Task: estimate the PBEsol result for trigonal V2PdAuS4 (space group P312).
Answer: DOS near EF (about ±0.4 eV) 0.438 states/eV per atom

Task: estimate the N12 result for orthorhombic CdCoF5 (space group Immm) (spins alternating (001) planes).
Answer: DOS near EF (about ±0.4 eV) 0.527 states/eV per atom, largest local magnetic moment (spin contribution) 2.460 μ_B and ΔE vs. the FM-initialized calculation -14.53 meV per Co atom

Task: estimate the PBEsol result for cubic germanium diphosphide (GeP2) (space group Pa-3).
Answer: DOS near EF (about ±0.4 eV) 0.250 states/eV per atom

Q: What does MN15-L give for Ca2IrO4 (space group Cmce) (at 8 GPa)?
A: The DOS near EF (about ±0.4 eV) is 0.445 states/eV per atom.

Q: What does PBEsol give for Ca3Zn2Ga (space group P-3m1)?
A: The DOS near EF (about ±0.4 eV) is 0.568 states/eV per atom.

Q: What does rVV10 give for monoclinic RhMnNi2Se8 (space group C2/m) (remark: not the ground state)?
A: The DOS near EF (about ±0.4 eV) is 0.485 states/eV per atom, the DOS spin polarization near EF is -7.48 % and the largest local magnetic moment (spin contribution) is 2.845 μ_B.

Task: estimate the BEEF-vdW result for tetragonal Ti4ZnRh (space group P4/nmm).
Answer: DOS near EF (about ±0.4 eV) 0.768 states/eV per atom

Q: What does HSE06 give for HfSn2NbS8 (space group C2/m)?
A: The DOS near EF (about ±0.4 eV) is 0.213 states/eV per atom.

Task: estimate the optPBE-vdW result for monoclinic Mg4Zr4CuPd7 (space group Cm).
Answer: DOS near EF (about ±0.4 eV) 0.659 states/eV per atom

Task: estimate the SOGGA result for monoclinic C10H4P2S2 (space group P2_1/c) (remark: doubtful: the k-mesh, or the interpolation on it, may be too coarse).
Answer: DOS near EF (about ±0.4 eV) 0.122 states/eV per atom

Q: What does LDA give for orthorhombic Ga2In2B2AsSb5 (space group Pmm2) (at 4.5 GPa)?
A: The DOS near EF (about ±0.4 eV) is 0.057 states/eV per atom.

Task: estimate the WC result for orthorhombic MnRhAsO (space group Pmmn) (spins up-up-down-down).
Answer: DOS near EF (about ±0.4 eV) 0.462 states/eV per atom, largest local magnetic moment (spin contribution) 3.650 μ_B and energy relative to the ferromagnetically initialized state -44.62 meV per Mn atom

Task: estimate the SOGGA result for tetragonal TiNb2WCo2 (space group I4mm) (-1.5% biaxial strain in the (001) plane).
Answer: DOS near EF (about ±0.4 eV) 1.118 states/eV per atom

Q: What does MS-B86bl give for HfCoSi (space group Pnma) (+2.4% biaxial strain in the (001) plane, other dimensions held)?
A: The DOS near EF (about ±0.4 eV) is 0.668 states/eV per atom.

Q: What does r2SCAN+rVV10 give for monoclinic NbMo2PtSe8 (space group P2/m)?
A: The DOS near EF (about ±0.4 eV) is 0.598 states/eV per atom.

Task: estimate the r2SCAN result for rhombohedral SrCa3Hf4Sb8 (space group R-3m).
Answer: DOS near EF (about ±0.4 eV) 0.191 states/eV per atom

Q: What does BLYP give for orthorhombic Ta5C6 (space group Cmmm) (remark: doubtful: the cells may differ in a second way, such as a distortion that only some of them made, so their differences needn't come from the stated change)?
A: The DOS near EF (about ±0.4 eV) is 0.178 states/eV per atom.

Q: What does r2SCAN give for tetragonal ZrTa2Fe3 (space group P4/mmm) (no spin)?
A: The DOS near EF (about ±0.4 eV) is 0.879 states/eV per atom and the E − EFM (reference started ferromagnetic) is 244.1 meV per Fe atom.

Q: What does AM05 give for tetragonal Mn2Au10AlIn (space group I4/mmm) (no spin)?
A: The DOS near EF (about ±0.4 eV) is 1.329 states/eV per atom.

Task: estimate the vdW-DF2 result for Mg2Pt9Ni (space group P4/mmm).
Answer: DOS near EF (about ±0.4 eV) 0.959 states/eV per atom

Q: What does MS1 give for orthorhombic Cu3TeF8 (space group C222)?
A: The DOS near EF (about ±0.4 eV) is 0.437 states/eV per atom, the DOS spin polarization near EF is -40.22 % and the largest local magnetic moment (spin contribution) is 0.313 μ_B.

Task: estimate the PBEsol result for orthorhombic FePtNi14 (space group Amm2) (-0.75% biaxial strain in the (100) plane).
Answer: DOS near EF (about ±0.4 eV) 1.429 states/eV per atom, DOS spin polarization near EF -59.20 %, largest local magnetic moment (spin contribution) 2.734 μ_B, E_strained − E_unstrained 1.687 meV atom⁻¹ and average in-plane normal stress (+ tensile, − compressive) -3.593 GPa

Q: What does HSE06 give for Ta8Ru3Cu5 (space group P4mm)?
A: The DOS near EF (about ±0.4 eV) is 0.323 states/eV per atom.

Q: What does r2SCAN give for orthorhombic MnRu8Pt2Pd (space group Amm2) (on the lattice of MnFe8Pt2Pd)?
A: The DOS near EF (about ±0.4 eV) is 0.992 states/eV per atom, the DOS spin polarization near EF is -0.92 % and the largest local magnetic moment (spin contribution) is 3.599 μ_B.